{"formula": "NdCo12B6", "sg": "R-3m", "case": "(0001) surface", "xc": "r2SCAN", "surface energy [J/m²]": 2.7}
{"formula": "Ti6SiC4", "sg": "P6_3/mmc, no. 194", "case": "double counting: fixed, bands: r2scan, kelvin: 600", "xc": "r2SCAN+DMFT at 600 K with a fixed double counting, paramagnetic", "paramagnet's gap by DMFT [eV]": 0.0, "mass enhancement by DMFT": 1.13, "electronic heat capacity coefficient γ by DMFT, per formula unit [mJ/(mol K²)]": 11.5, "paramagnet's largest lasting local moment along one axis by DMFT [μB]": 0.10, "largest instantaneous local moment along one axis by DMFT [μB]": 1.53}
{"formula": "antiperovskite Sr3SbN", "xc": "HSE06", "bulk modulus in HSE06 [GPa]": 50, "shear modulus in HSE06 [GPa]": 41, "Young's modulus in HSE06 [GPa]": 97}
{"formula": "spinel cadmium aluminate", "xc": "derived from AFQMC on cohesion (with the RPA's size correction)", "correlation contribution to the cohesive energy [eV per atom]": 1.85}
{"formula": "Rh2MnPb intermetallic", "sg": "Fm-3m, no. 225", "case": "(211) slab", "xc": "r2SCAN", "work function [eV]": 4.2}
{"formula": "WC-type HfS", "sg": "P-6m2", "xc": "r2SCAN", "density [g/cm³]": 10.22, "energy above competing phases [meV/atom]": -152, "states at Fermi level [per eV per atom]": 0.06}
{"formula": "Ni3Cu intermetallic", "sg": "I4/mmm, no. 139", "xc": "the RPA on formation and cohesion (on r2SCAN's orbitals)", "cohesive energy by the RPA [eV per atom]": 4.01, "formation energy by the RPA [eV per atom]": -0.003}
{"formula": "Ge2VO6", "sg": "C2/c, no. 15", "xc": "r2SCAN+DMFT on the frontier bands at 600 K", "instantaneous local moment along one axis by DMFT on the frontier bands [μB]": 1}
{"formula": "BaLu2O4 (barium lutetium oxide)", "sg": "Pnma, no. 62", "case": "(001) slab", "xc": "r2SCAN+rVV10", "ionization potential [eV]": 4.6}
{"formula": "Zr2MnFe3 intermetallic", "sg": "R-3m, no. 166", "case": "(11-20) slab", "xc": "r2SCAN", "surface energy [J/m²]": 2.4}
{"formula": "Li2Pt intermetallic", "sg": "P6/mmm, no. 191", "case": "(10-10) slab", "xc": "r2SCAN", "surface energy [J/m²]": 0.8}
{"formula": "SrCaAl4O8 (strontium calcium aluminum oxide)", "sg": "Imm2, no. 44", "xc": "HSE06", "calculated least direct gap [eV]": 6.34}
{"formula": "disilicon dinitride oxide (Si2ON2)", "sg": "Cmc2_1, no. 36", "xc": "diffusion Monte Carlo on cohesion (with LDA's fixed nodes)", "cohesive energy by diffusion Monte Carlo [eV per atom]": 6.24}
{"formula": "LuNi4As2", "sg": "P42/mnm", "xc": "r2SCAN", "formation energy [eV per atom]": -0.6}
{"formula": "lithium niobite (LiNbO2)", "case": "element: Li", "xc": "r2SCAN", "mean binding energy of the Li [eV]": 3.13, "mean voltage for removing all the Li [V]": 3.13, "swelling with the Li, against the emptied crystal [%]": -0.2, "energy above rivals with all the Li removed [meV per atom]": 360}
{"formula": "Li4LaP2", "sg": "R-3m", "xc": "r2SCAN", "calculated band gap [eV]": 0.0}
{"formula": "Hf2NbAl intermetallic", "sg": "Cmcm, no. 63", "xc": "r2SCAN", "formation energy [eV per atom]": -0.2}
{"formula": "Ag6Al intermetallic", "sg": "C2/m, no. 12", "xc": "r2SCAN", "calculated band gap [eV]": 0.0}
{"formula": "dihafnium nitride (Hf2N)", "sg": "P4_2/mnm, no. 136", "case": "(111) slab", "xc": "r2SCAN", "surface energy [J/m²]": 2.2}
{"formula": "Dy4CoCd intermetallic", "sg": "F-43m, no. 216", "case": "double counting: fixed, bands: r2scan, kelvin: 600", "xc": "r2SCAN+DMFT at 600 K with a fixed double counting, paramagnetic", "remark": "4f levels left out", "paramagnet's gap by DMFT [eV]": 0.0, "mass enhancement by DMFT": 1.02}
{"formula": "Sr4Ni3O9", "sg": "P321", "case": "(11-20) surface", "xc": "r2SCAN", "surface energy [J/m²]": 0.9}
{"formula": "ScAlO3 perovskite", "sg": "Pnma", "xc": "the RPA on formation and cohesion (on r2SCAN's orbitals)", "formation energy by the RPA [eV per atom]": -3.62, "cohesive energy by the RPA [eV per atom]": 6.53}
{"formula": "TlSeS", "sg": "C2, no. 5", "case": "(11-1) slab", "xc": "r2SCAN+rVV10", "surface energy [J/m²]": 0.3}
{"formula": "Ge2TeSe", "sg": "R-3m, no. 166", "xc": "r2SCAN", "density [g/cm³]": 5.99, "energy above competing phases [meV/atom]": 97, "cohesive energy [eV/atom]": 3.19}